Simulation summary

Task: estimate the r²SCAN+rVV10 result for a dilute solid solution of cobalt in moncheite (PtTe2) (remark: it replaces Pt; with a chemical potential of -1.28 eV for the replaced atom).
Answer: solution energy relative to the elemental solute -0.66 eV